Relaxed structures from a DFT study of these cases:
- an O vacancy with added 2 F near the interface of amorphous HfO2 on amorphous SiO2
- an O vacancy near the interface of amorphous HfO2 on amorphous SiO2

They can include metastable forms and reference structures, such as a clean host or a free molecule. Learned potentials proposed many of the starting structures, and made any amorphous part.

A periodic cell (F2Hf40O149Si35, charge -1, net moment 1 μB), relaxed in r2SCAN:
226
Lattice="11 0 0 0 11 0 0 0 24.3671" pbc="T T T"
O 7.042 3.632 0.06
Si 8.04 2.345 0.187
Hf 8.017 7.309 0.196
Hf 3.269 10.716 0.274
O 0.763 8.632 0.492
O 1.197 3.269 0.608
O 7.081 1.203 0.908
Hf 4.3 7.559 0.959
O 9.322 2.785 1.107
Hf 10.579 4.619 1.214
O 6.217 7.977 1.246
O 1.543 0.241 1.293
Hf 10.792 10.238 1.3
O 9.043 8.686 1.425
O 8.702 5.798 1.529
Hf 7.312 10.066 1.512
O 3.971 0.838 1.883
O 3.419 9.254 1.896
O 9.093 0.122 2.03
Hf 2.249 2.096 2.107
O 4.238 3.324 2.437
O 0.658 5.831 2.362
O 3.412 6.656 2.526
Hf 5.687 1.908 2.666
O 5.861 10.764 2.915
O 0.228 1.673 2.997
O 7.401 2.959 2.996
O 0.23 9.048 2.993
Hf 9.261 1.891 3.175
O 9.829 4.107 3.276
Hf 7.888 4.934 3.289
Hf 1.629 7.551 3.343
O 7.551 9.103 3.32
O 1.859 3.595 3.48
Hf 9.347 8.248 3.49
Hf 3.725 10.437 3.534
Hf 3.95 4.957 3.647
O 5.944 5.42 3.633
O 2.512 0.946 3.897
O 8.208 0.563 4.4
Hf 0.449 4.873 4.434
O 8.304 6.646 4.354
O 10.891 7.05 4.479
O 2.807 8.732 4.523
O 5.351 1.667 4.591
O 2.209 5.962 4.72
Hf 6.703 10.105 4.86
Hf 1.084 2.004 4.961
O 9.865 2.295 5.32
O 4.71 10.202 5.252
O 4.006 3.921 5.366
O 9.26 9.042 5.361
O 7.636 4.419 5.495
O 0.223 0.17 5.627
O 4.515 6.36 5.613
O 6.193 8.211 5.56
Hf 6.566 6.225 5.745
O 1.436 3.755 6.062
O 10.197 5.238 6.126
Hf 9.156 0.393 6.196
Hf 4.18 8.406 6.189
Hf 4.488 2.173 6.328
Hf 9.896 7.282 6.299
O 2.502 1.52 6.534
Hf 2.888 5.213 6.621
Hf 9.039 3.618 6.73
O 7.246 10.743 6.692
O 8.082 6.816 7.086
O 0.549 8.102 7.082
Hf 0.856 10.198 7.196
O 2.766 9.654 7.365
O 8.47 1.802 7.506
O 4.817 0.593 7.626
O 5.953 2.906 7.551
O 3.318 7.038 7.586
O 9.892 10.261 7.77
O 10.846 3.208 7.991
O 3.508 3.687 7.954
O 1.33 5.546 8.002
O 5.103 8.912 8.045
Hf 1.699 2.518 8.131
O 5.923 5.848 8.084
Hf 6.683 0.957 8.344
O 0.869 0.68 8.578
O 8.76 4.368 8.645
Hf 1.681 7.465 8.741
Hf 7.848 6.236 9.033
Hf 3.877 10.294 9
O 9.895 6.683 9.144
Hf 5.281 4.068 9.217
Hf 10.826 4.79 9.264
F 3.2 1.344 9.442
Hf 4.928 7.413 9.405
O 8.016 10.838 9.44
O 0.496 9.018 9.566
O 3.165 8.449 9.732
Hf 10.073 10.836 9.73
O 6.997 7.859 9.762
O 6.375 2.378 9.99
O 3.937 5.739 9.973
O 5.605 10.931 9.986
O 1.395 3.488 10.133
O 6.889 4.899 10.318
O 1.152 6.252 10.446
O 9.586 1.733 10.486
Hf 8.145 3.25 10.746
O 4.08 3.481 10.849
Hf 10.507 7.774 10.909
Hf 7.18 9.68 10.866
O 9.988 4.125 11.039
O 9.284 9.375 10.969
F 0.532 0.433 11.156
O 5.146 8.474 11.229
Hf 4.335 1.536 11.343
Hf 2.639 4.938 11.342
O 3.537 10.574 11.305
Hf 0.232 2.489 11.608
O 8.99 6.708 11.782
O 7.441 0.074 12.228
O 2.494 1.875 12.241
Si 4.122 9.334 12.165
O 7.786 2.693 12.573
O 0.498 7.856 12.562
O 1.007 4.194 12.837
O 5.439 1.631 12.909
O 3.456 5.855 12.894
O 7.312 8.318 12.898
Si 7.032 1.353 13.101
O 3.001 8.603 13.079
Si 8.412 7.129 13.214
O 5.198 9.841 13.322
O 0.293 1.78 13.482
Si 1.845 1.368 13.664
O 1.966 10.799 13.936
Si 6.164 8.743 14.015
O 7.713 5.931 14.053
Si 0.123 7.552 14.086
O 9.6 4.177 14.176
Si 4.312 6.099 14.236
O 5.353 7.367 14.24
O 9.519 7.785 14.216
Si 0.217 4.487 14.265
Si 2.329 9.313 14.383
O 5.064 4.678 14.494
O 0.471 6.057 14.545
O 7.404 1.038 14.645
O 2.694 2.112 14.813
Si 8.38 4.821 15.043
O 1.016 8.573 14.961
O 6.994 9.439 15.226
O 3.474 6.373 15.622
O 3.401 9.338 15.599
O 0.623 3.774 15.666
O 7.191 3.879 15.662
Si 7.588 10.886 15.741
Si 5.57 3.964 15.858
O 4.892 2.511 16.135
Si 3.353 2.025 16.279
O 9.092 5.507 16.331
O 9.13 10.876 16.271
O 0.266 1.387 16.808
O 3.136 0.559 16.903
O 6.722 0.277 17.043
Si 0.84 2.919 17.007
O 5.021 4.866 17.111
Si 4.194 6.274 17.078
Si 3.332 9.982 17.076
O 2.444 2.95 17.258
O 5.343 7.388 17.331
Si 9.978 0.617 17.442
Si 8.896 5.708 17.914
O 4.694 9.824 17.869
O 2.288 9.149 17.997
O 9.126 1.763 18.243
O 7.592 6.547 18.209
O 3.099 6.567 18.234
Si 6.131 10.376 18.224
O 0.112 3.469 18.359
O 10.158 6.505 18.511
Si 6.413 7.536 18.538
O 7.009 9.046 18.527
O 10.38 10.54 18.588
O 8.661 4.302 18.669
Si 9.662 3.096 19.006
Si 2.556 7.901 19.014
O 5.998 0.27 19.539
O 1.192 7.513 19.716
Si 10.645 7.175 19.89
O 5.82 7.124 19.992
Si 9.915 10.174 20.101
O 3.569 8.361 20.21
O 9.88 8.566 20.235
O 8.447 10.747 20.437
O 9.683 2.91 20.632
Si 7.053 0.498 20.718
O 7.241 2.085 20.828
O 10.427 6.128 21.115
Si 4.682 7.546 21.07
O 10.943 10.875 21.146
Si 8.398 2.868 21.632
O 3.934 6.257 21.709
O 7.814 4.324 22.007
O 6.387 10.953 22.069
O 5.405 8.49 22.195
Si 0.424 0.294 22.629
O 0.969 1.84 22.638
O 1.011 7.474 22.565
O 5.197 4.2 22.669
Si 10.633 6.55 22.677
O 2.589 4.08 22.799
Si 3.871 5.118 22.885
O 8.625 2.067 23.042
Si 6.115 9.701 23.022
O 1.73 10.246 22.951
Si 6.687 4.596 23.155
O 9.391 7.419 23.176
Si 1.596 8.624 23.505
Si 1.948 2.784 23.557
O 6.764 6.123 23.586
O 10.77 5.326 23.737
O 7.47 9.296 23.826
O 10.404 10.942 23.802
O 3.175 8.555 23.862
O 3.067 1.768 24.151
O 3.924 5.89 24.296
O 5.205 10.247 24.256

A periodic cell (F2Hf40O149Si35), relaxed in r2SCAN:
226
Lattice="11 0 0 0 11 0 0 0 24.3671" pbc="T T T"
O 7.044 3.687 0.082
Si 8.007 2.372 0.192
Hf 8.058 7.347 0.183
Hf 3.344 10.767 0.207
O 1.236 3.261 0.567
O 0.849 8.733 0.631
O 7.031 1.255 0.922
Hf 4.356 7.605 0.896
O 9.321 2.79 1.092
Hf 10.609 4.599 1.155
O 1.674 0.285 1.256
O 6.267 8.018 1.25
O 9.046 8.703 1.438
Hf 10.847 10.438 1.43
O 8.746 5.804 1.486
Hf 7.269 10.077 1.49
O 4.012 0.902 1.857
O 3.476 9.29 1.857
O 9.005 0.135 2.002
Hf 2.265 2.107 2.062
O 0.684 5.846 2.285
O 4.168 3.384 2.522
O 3.456 6.711 2.461
Hf 5.665 1.958 2.696
O 0.152 1.317 2.904
O 5.839 10.801 2.931
O 7.385 3.015 2.974
O 0.217 9.161 3.039
Hf 9.241 1.869 3.131
O 9.834 4.114 3.236
Hf 7.926 4.967 3.217
Hf 1.621 7.627 3.192
O 7.546 9.158 3.334
O 1.499 3.414 3.412
Hf 9.347 8.322 3.453
Hf 3.739 10.448 3.49
O 6.005 5.531 3.597
Hf 4.046 5.108 3.66
O 2.544 0.983 3.895
Hf 0.423 4.961 4.332
O 8.354 6.691 4.331
O 8.193 0.59 4.396
O 10.931 7.096 4.389
O 2.791 8.73 4.433
O 5.381 1.688 4.636
O 2.219 5.963 4.584
Hf 6.66 10.139 4.859
Hf 1.121 1.913 4.988
O 10.031 2.303 5.156
O 4.663 10.202 5.242
O 3.922 3.895 5.303
O 7.661 4.446 5.411
O 6.142 8.202 5.443
O 9.294 9.1 5.373
O 4.521 6.29 5.568
Hf 6.591 6.258 5.677
O 0.294 0.133 5.805
O 1.321 3.831 5.839
O 10.218 5.288 5.999
Hf 9.213 0.307 6.131
Hf 4.117 8.363 6.102
Hf 9.855 7.279 6.229
Hf 4.458 2.222 6.336
O 2.455 1.633 6.576
Hf 9.099 3.616 6.552
Hf 2.797 5.153 6.571
O 7.272 10.646 6.715
O 8.344 1.852 7.085
O 8.06 6.802 7.064
O 0.468 8.026 7.137
O 3.153 7.024 7.409
O 2.747 9.704 7.391
Hf 0.778 10.071 7.423
O 4.802 0.603 7.599
O 5.932 2.894 7.604
O 3.466 3.671 7.926
O 5.076 8.722 7.904
O 9.777 10.42 7.929
O 10.93 3.079 7.956
O 1.306 5.463 8.03
O 5.859 5.787 8.129
Hf 6.761 1.004 8.205
Hf 1.735 2.405 8.351
O 8.857 4.348 8.395
O 0.872 0.635 8.731
Hf 1.708 7.385 8.779
Hf 4.083 10.245 8.913
Hf 7.809 6.032 8.98
O 9.818 6.576 9.229
Hf 5.193 3.997 9.28
Hf 10.782 4.692 9.251
Hf 4.951 7.345 9.387
O 8.328 1.104 9.506
F 3.251 1.315 9.519
O 0.506 8.976 9.523
O 6.12 10.408 9.535
O 3.22 8.437 9.686
O 6.987 7.632 9.843
Hf 10.104 0.042 9.902
O 3.831 5.769 9.94
O 5.908 2.143 10.101
O 1.388 3.483 10.2
O 6.975 4.544 10.167
O 1.078 6.26 10.481
O 9.141 9.424 10.721
Hf 8.123 2.764 10.761
O 9.874 3.881 10.898
Hf 10.442 7.77 10.851
O 3.998 3.615 10.993
Hf 7.102 9.427 10.975
F 0.761 0.437 11.168
O 3.931 10.629 11.203
O 5.17 8.382 11.293
O 9.674 1.459 11.363
Hf 2.565 5.018 11.42
Hf 4.303 1.685 11.478
Hf 0.3 2.486 11.824
O 8.992 6.756 11.867
O 7.175 0.057 12.087
Si 4.207 9.353 12.183
O 2.458 1.936 12.352
O 0.402 7.965 12.527
O 7.553 2.626 12.602
O 0.964 4.267 12.885
O 3.422 5.889 12.977
O 7.295 8.306 12.992
O 2.963 8.721 12.993
Si 6.881 1.254 13.141
O 5.284 1.563 13.131
Si 8.428 7.136 13.309
O 5.213 9.783 13.419
O 0.357 1.836 13.712
Si 1.91 1.447 13.828
O 2.092 10.885 14.032
O 7.734 5.941 14.144
Si 0.109 7.635 14.07
Si 6.149 8.687 14.144
O 9.611 4.168 14.227
Si 0.211 4.553 14.343
Si 4.287 6.055 14.326
O 5.34 7.313 14.324
O 9.512 7.856 14.285
Si 2.372 9.361 14.379
O 0.446 6.137 14.532
O 7.448 0.862 14.595
O 5.035 4.632 14.572
O 2.783 2.24 14.906
O 1.036 8.644 14.917
Si 8.393 4.804 15.109
O 7.003 9.353 15.35
O 3.441 9.302 15.595
O 0.679 3.885 15.743
O 7.2 3.866 15.717
O 3.45 6.339 15.705
Si 7.631 10.82 15.791
Si 5.584 3.955 15.946
O 4.933 2.505 16.292
O 9.17 10.87 16.317
Si 3.382 2.049 16.389
O 9.14 5.472 16.381
O 0.264 1.457 16.83
O 3.098 0.548 16.886
O 6.768 0.296 17.063
Si 0.855 2.978 17.067
Si 3.348 9.976 17.063
O 5.054 4.887 17.184
Si 4.188 6.27 17.156
O 2.453 2.956 17.365
O 5.31 7.416 17.39
Si 9.991 0.669 17.476
O 4.713 9.874 17.848
Si 8.918 5.744 17.951
O 2.315 9.134 17.98
O 9.119 1.821 18.247
O 7.61 6.605 18.157
Si 6.14 10.414 18.242
O 3.088 6.55 18.311
O 0.107 3.523 18.407
O 10.181 6.558 18.527
Si 6.426 7.565 18.556
O 7.004 9.081 18.565
O 10.404 10.619 18.643
O 8.663 4.365 18.749
Si 9.655 3.138 19.042
Si 2.576 7.924 19.041
O 5.979 0.322 19.543
O 1.203 7.611 19.767
Si 10.661 7.238 19.903
O 5.872 7.131 20.019
Si 9.898 10.218 20.134
O 3.623 8.403 20.2
O 9.856 8.607 20.242
O 8.426 10.797 20.444
Si 7.033 0.552 20.723
O 9.679 2.917 20.663
O 7.216 2.139 20.838
O 10.478 6.174 21.118
Si 4.716 7.573 21.068
O 10.901 10.883 21.22
Si 8.385 2.899 21.648
O 3.945 6.292 21.689
O 7.838 4.367 22.035
O 6.364 10.994 22.072
O 5.431 8.509 22.21
O 0.993 1.868 22.611
Si 0.426 0.331 22.673
O 5.217 4.239 22.661
Si 10.667 6.571 22.681
O 1.027 7.512 22.667
O 2.605 4.118 22.763
Si 3.886 5.153 22.86
Si 6.164 9.72 23.012
O 1.73 10.282 22.985
O 8.584 2.077 23.052
Si 6.697 4.645 23.167
O 9.424 7.436 23.173
Si 1.994 2.804 23.502
O 6.761 6.173 23.604
Si 1.601 8.68 23.59
O 10.787 5.313 23.704
O 3.207 8.616 23.84
O 7.528 9.322 23.793
O 10.452 0.035 23.898
O 3.138 1.798 24.067
O 3.93 5.927 24.27
O 5.293 10.234 24.3

A periodic cell (F2Hf40O149Si35, charge +2), relaxed in r2SCAN:
226
Lattice="11 0 0 0 11 0 0 0 24.3671" pbc="T T T"
O 6.972 3.45 0.088
Hf 8.08 7.329 0.139
Si 8.112 2.281 0.205
Hf 3.305 10.667 0.223
O 1.259 3.296 0.534
O 0.938 8.524 0.534
Hf 4.342 7.516 0.852
O 7.387 1.049 1.052
O 9.344 2.867 1.124
Hf 10.603 4.612 1.128
Hf 10.826 10.175 1.194
O 1.599 0.223 1.31
O 6.237 8.011 1.276
O 8.999 8.866 1.394
O 8.786 5.891 1.527
Hf 7.079 9.943 1.472
O 4.023 0.854 1.833
O 3.47 9.243 1.819
Hf 2.369 2.08 1.923
O 0.678 5.793 2.321
O 9.772 0.328 2.387
O 3.467 6.657 2.426
O 4.107 3.348 2.585
Hf 5.65 1.935 2.794
O 0.402 2.095 2.882
O 0.254 9.027 2.916
O 5.759 10.77 2.95
O 7.337 3.064 2.971
Hf 9.164 1.993 3.206
Hf 1.639 7.553 3.157
O 9.779 4.169 3.312
Hf 7.912 5.059 3.257
O 7.573 9.244 3.327
O 1.235 3.248 3.35
Hf 9.37 8.386 3.471
Hf 3.654 10.41 3.494
O 6.011 5.596 3.623
Hf 4.088 5.136 3.71
O 2.501 1.005 3.87
O 8.081 0.679 4.389
Hf 0.32 5.033 4.4
O 8.38 6.756 4.354
O 10.945 7.117 4.431
O 2.777 8.694 4.406
O 2.214 5.895 4.529
O 5.376 1.697 4.686
Hf 6.603 10.161 4.876
Hf 1.164 1.872 5.123
O 10.042 2.272 5.157
O 4.599 10.221 5.237
O 3.894 3.874 5.301
O 9.321 9.16 5.349
O 7.662 4.5 5.438
O 6.105 8.212 5.428
O 4.498 6.275 5.589
O 0.299 0.129 5.825
O 1.31 3.853 5.761
Hf 6.573 6.279 5.792
Hf 9.191 0.307 6.112
O 10.189 5.33 6.061
Hf 4.083 8.381 6.122
Hf 9.836 7.326 6.261
Hf 4.461 2.253 6.41
O 2.455 1.646 6.648
Hf 9.088 3.614 6.601
Hf 2.786 5.153 6.588
O 7.255 10.65 6.706
O 8.327 1.855 7.072
O 8.055 6.888 7.104
O 0.457 8.042 7.147
O 3.092 7.041 7.368
O 2.733 9.735 7.398
Hf 0.757 10.073 7.491
O 4.802 0.61 7.607
O 5.943 2.915 7.626
O 10.935 3.106 7.919
O 3.465 3.674 7.927
O 5.057 8.717 7.903
O 9.745 10.459 7.924
O 1.31 5.445 8.033
O 5.89 5.819 8.079
Hf 6.756 1.011 8.23
Hf 1.716 2.42 8.443
O 8.837 4.363 8.411
O 0.831 0.666 8.766
Hf 1.697 7.38 8.792
Hf 4.083 10.25 8.934
Hf 7.818 6.073 9.02
O 9.833 6.597 9.213
Hf 5.189 4.016 9.315
Hf 10.768 4.71 9.268
Hf 4.951 7.357 9.412
O 8.324 1.163 9.507
F 3.245 1.306 9.523
O 0.508 8.994 9.508
O 6.116 10.418 9.536
O 3.211 8.432 9.675
Hf 10.059 0.089 9.932
O 3.842 5.766 9.918
O 6.979 7.661 9.852
O 5.894 2.167 10.111
O 1.359 3.485 10.216
O 6.949 4.593 10.184
O 1.071 6.261 10.483
O 9.127 9.45 10.723
Hf 8.096 2.799 10.795
O 9.856 3.905 10.901
Hf 10.438 7.802 10.862
O 3.971 3.621 10.995
Hf 7.088 9.447 11.013
F 0.714 0.452 11.192
O 3.92 10.63 11.205
O 5.152 8.392 11.29
O 9.634 1.488 11.401
Hf 4.277 1.689 11.504
Hf 2.553 5.03 11.452
O 8.981 6.775 11.832
Hf 0.274 2.496 11.872
O 7.159 0.112 12.06
Si 4.198 9.36 12.199
O 2.433 1.936 12.359
O 0.399 7.988 12.524
O 7.513 2.673 12.625
O 0.981 4.28 12.886
O 3.43 5.915 12.96
O 7.295 8.315 12.978
O 2.966 8.726 13.016
Si 6.86 1.283 13.15
O 5.259 1.573 13.146
Si 8.425 7.135 13.29
O 5.231 9.793 13.406
O 0.35 1.843 13.74
Si 1.905 1.451 13.852
O 2.095 10.89 14.037
O 7.734 5.926 14.1
Si 0.108 7.653 14.074
Si 6.155 8.691 14.147
O 9.625 4.173 14.191
Si 0.218 4.573 14.349
Si 4.292 6.064 14.32
O 5.348 7.318 14.313
O 9.506 7.853 14.265
Si 2.376 9.37 14.406
O 0.457 6.154 14.519
O 7.442 0.867 14.58
O 5.026 4.633 14.551
O 2.784 2.252 14.912
O 1.029 8.659 14.926
Si 8.389 4.788 15.07
O 7.016 9.354 15.341
O 3.451 9.315 15.615
O 0.684 3.905 15.742
O 7.196 3.852 15.673
O 3.445 6.35 15.687
Si 7.627 10.829 15.78
Si 5.584 3.96 15.927
O 4.933 2.516 16.292
O 9.129 5.45 16.348
O 9.166 10.898 16.29
Si 3.383 2.061 16.399
O 0.264 1.478 16.823
O 3.093 0.56 16.891
O 6.745 0.3 17.037
Si 0.858 2.996 17.068
Si 4.191 6.284 17.135
Si 3.347 9.991 17.087
O 5.074 4.912 17.157
O 2.454 2.973 17.369
O 5.296 7.451 17.358
Si 9.992 0.68 17.453
Si 8.896 5.73 17.913
O 4.694 9.903 17.911
O 2.305 9.136 17.984
O 7.597 6.608 18.107
Si 6.144 10.432 18.237
O 9.13 1.814 18.267
O 3.094 6.547 18.296
O 0.103 3.545 18.401
O 10.164 6.545 18.477
Si 6.426 7.58 18.512
O 7.009 9.095 18.55
O 10.392 10.586 18.584
O 8.647 4.363 18.738
Si 9.657 3.149 19.035
Si 2.557 7.91 19.023
O 6.044 0.363 19.529
O 1.182 7.575 19.736
Si 10.637 7.215 19.851
O 5.869 7.135 19.976
Si 9.918 10.19 20.078
O 3.585 8.376 20.213
O 9.84 8.584 20.214
O 8.483 10.811 20.478
Si 7.078 0.553 20.724
O 9.707 2.939 20.663
O 7.25 2.134 20.92
Si 4.708 7.538 21.022
O 10.424 6.147 21.073
O 0.002 10.828 21.116
O 3.972 6.236 21.649
Si 8.45 2.883 21.683
O 7.895 4.332 22.148
O 6.375 10.958 22.05
O 5.421 8.455 22.195
O 1.072 7.43 22.546
Si 0.451 0.266 22.582
O 1.007 1.806 22.602
Si 10.683 6.528 22.618
O 2.627 4.048 22.695
O 5.237 4.191 22.663
Si 3.897 5.096 22.803
Si 6.14 9.683 22.963
O 1.751 10.217 22.979
O 8.715 2.042 23.075
Si 6.702 4.526 23.238
O 9.48 7.424 23.187
Si 1.978 2.784 23.471
Si 1.67 8.568 23.478
O 10.793 5.291 23.675
O 6.781 6.035 23.777
O 3.267 8.559 23.778
O 7.476 9.241 23.766
O 10.417 10.918 23.75
O 3.079 1.775 24.15
O 3.901 5.863 24.226
O 5.289 10.236 24.279

A periodic cell (F2Hf40O149Si35, charge +2), relaxed in r2SCAN:
226
Lattice="11 0 0 0 11 0 0 0 24.3671" pbc="T T T"
O 6.98 3.672 0.101
Hf 7.967 7.375 0.061
Si 7.925 2.336 0.162
Hf 3.232 10.738 0.251
O 0.699 8.658 0.538
O 1.117 3.258 0.654
O 6.961 1.227 0.934
Hf 4.256 7.572 0.918
O 9.249 2.772 1.053
Hf 10.496 4.622 1.086
O 6.168 8.034 1.228
O 1.524 0.228 1.324
O 8.656 5.767 1.332
Hf 10.731 10.294 1.331
O 8.953 8.664 1.423
Hf 7.196 10.07 1.483
O 3.879 0.861 1.922
O 3.388 9.261 1.894
O 8.973 0.116 2.005
Hf 2.125 2.059 2.13
O 0.526 5.832 2.361
O 4.04 3.325 2.525
O 3.306 6.675 2.493
Hf 5.57 1.931 2.681
O 0.131 1.448 3.018
O 7.304 2.954 2.951
Hf 7.769 4.929 2.978
O 0.14 9.081 3.017
O 5.763 10.806 2.952
Hf 9.184 1.859 3.109
O 9.697 4.119 3.19
Hf 1.552 7.604 3.291
O 7.502 9.204 3.342
O 5.858 5.463 3.468
Hf 9.251 8.276 3.457
Hf 3.665 10.419 3.525
Hf 3.9 5.043 3.625
O 1.503 3.443 3.66
O 2.462 0.937 3.967
O 8.185 6.611 4.107
Hf 0.232 4.966 4.311
O 8.193 0.593 4.44
O 10.838 7.097 4.495
O 2.764 8.696 4.482
O 5.363 1.709 4.661
O 2.089 5.894 4.676
Hf 6.617 10.195 4.867
Hf 1.03 1.845 5.038
O 9.962 2.39 5.181
O 3.817 3.873 5.324
O 4.611 10.245 5.291
O 7.444 4.401 5.359
O 6.115 8.252 5.417
O 9.171 9.02 5.397
O 4.474 6.312 5.497
Hf 6.567 6.29 5.49
O 0.241 0.101 5.82
O 10.068 5.272 5.981
O 1.163 3.775 6.127
Hf 4.126 8.396 6.129
Hf 9.179 0.277 6.195
Hf 4.468 2.242 6.353
Hf 8.881 3.651 6.447
Hf 9.89 7.356 6.356
O 2.444 1.566 6.641
Hf 2.882 5.254 6.586
O 7.199 10.739 6.749
O 7.996 6.755 6.965
O 0.493 8.266 7.099
O 8.429 1.846 7.222
O 0.445 3.366 7.351
O 2.736 9.484 7.383
Hf 0.87 10.282 7.543
O 3.409 6.961 7.583
O 4.772 0.679 7.739
O 5.927 2.91 7.677
O 1.226 5.758 7.743
O 3.431 3.76 7.912
O 5.16 8.777 7.916
O 9.743 10.252 7.882
O 5.848 5.736 8.171
Hf 6.781 1.052 8.289
O 8.992 4.322 8.381
Hf 1.962 2.216 8.519
O 0.3 1.076 8.575
Hf 1.768 7.603 8.633
Hf 7.818 6.07 8.901
Hf 10.939 4.855 9.036
O 9.87 6.691 9
Hf 4.222 10.214 9
F 2.369 0.193 9.125
Hf 4.96 7.327 9.338
Hf 5.094 4.042 9.37
O 0.546 9.156 9.544
O 6.269 10.486 9.565
O 8.4 1.272 9.71
F 3.632 2.065 9.709
O 3.249 8.462 9.723
Hf 9.983 0.013 9.834
O 6.991 7.633 9.782
O 1.351 3.54 10.007
O 3.912 5.748 9.993
O 6.951 4.676 10.184
O 1.102 6.312 10.231
O 5.993 2.32 10.289
Hf 8.038 3.031 10.683
O 9.149 9.336 10.701
O 9.929 3.848 10.776
Hf 10.51 7.746 10.777
Hf 7.139 9.379 11.016
O 5.16 8.497 11.24
O 4.147 10.84 11.217
O 10.803 0.991 11.316
O 4.004 3.839 11.433
Hf 2.669 5.343 11.634
O 8.991 6.67 11.613
Hf 4.379 1.887 11.738
Hf 0.376 2.792 11.728
Si 4.274 9.514 12.188
O 7.388 10.953 12.175
O 2.387 1.813 12.382
O 0.572 7.526 12.413
O 8.008 2.49 12.518
O 1.177 4.456 12.789
O 7.322 8.178 12.894
O 2.866 9.139 12.858
O 3.539 6.27 13.104
Si 8.454 6.972 13.101
Si 7.193 1.226 13.154
O 5.625 1.671 13.18
O 5.316 9.752 13.437
O 0.445 2.455 13.845
Si 1.773 1.493 13.885
O 7.746 5.758 13.879
Si 0.2 7.336 13.985
O 9.593 7.618 14.044
O 1.363 10.954 14.018
Si 6.325 8.698 14.145
O 9.671 4.129 14.292
Si 2.108 9.54 14.259
Si 0.314 4.279 14.422
Si 4.394 6.199 14.481
O 7.738 0.916 14.627
O 5.012 4.696 14.594
O 0.531 5.913 14.617
O 5.529 7.375 14.561
O 1.018 8.482 14.756
O 2.868 1.926 14.959
Si 8.406 4.814 15.047
O 7.327 9.379 15.204
O 3.223 9.661 15.401
O 7.224 3.865 15.645
O 3.543 6.435 15.845
Si 7.973 10.797 15.751
O 0.717 3.855 15.95
Si 5.62 3.936 15.916
O 5.041 2.446 16.191
O 9.535 10.835 16.191
O 8.959 5.695 16.286
Si 3.52 1.964 16.455
O 0.546 1.374 16.93
Si 3.521 9.979 16.95
O 7.217 0.153 17.122
O 3.327 0.557 17.196
Si 1.038 2.922 17.221
O 5.076 4.785 17.203
O 5.082 9.756 17.171
Si 4.217 6.165 17.306
O 2.653 2.985 17.362
Si 10.221 0.588 17.467
O 5.331 7.263 17.683
Si 8.963 5.734 17.9
O 2.654 9.035 17.919
Si 6.296 10.255 18.075
O 9.32 1.733 18.203
O 3.069 6.399 18.427
O 10.242 6.566 18.424
O 8.881 4.253 18.512
O 7.658 6.424 18.472
O 0.33 3.364 18.616
O 10.49 10.495 18.632
O 7.037 8.935 18.651
Si 6.486 7.423 18.79
Si 9.785 3.048 19.037
Si 2.653 7.863 19.043
O 5.909 0.162 19.35
O 1.198 7.74 19.67
Si 10.684 7.246 19.817
Si 9.865 10.167 20.095
O 3.67 8.33 20.233
O 9.816 8.558 20.235
O 5.944 7.064 20.277
O 8.382 10.763 20.325
Si 6.934 0.44 20.563
O 9.57 2.868 20.648
O 7.098 2.03 20.739
O 10.512 6.152 21.022
Si 4.684 7.501 21.188
O 10.825 10.871 21.207
Si 8.239 2.804 21.576
O 3.846 6.243 21.768
O 6.255 10.859 21.906
O 7.687 4.269 21.984
O 5.304 8.431 22.389
Si 10.637 6.557 22.586
O 0.986 7.515 22.576
Si 0.337 0.319 22.654
O 0.883 1.863 22.668
O 5.107 4.171 22.725
O 2.495 4.091 22.846
Si 3.791 5.1 22.926
O 8.428 2.01 23.01
Si 6.051 9.731 23.004
O 1.655 10.284 22.996
O 9.365 7.391 23.088
Si 6.605 4.591 23.153
Si 1.523 8.662 23.537
Si 1.872 2.788 23.577
O 6.695 6.128 23.569
O 10.773 5.325 23.653
O 7.435 9.363 23.789
O 3.109 8.602 23.888
O 10.342 10.994 23.86
O 2.99 1.782 24.19
O 3.86 5.875 24.342
O 5.191 10.332 24.265
